DFT results

- Ta3VIr4 [P2/m]: DFT-r2SCAN elastic constant C46 43.5 GPa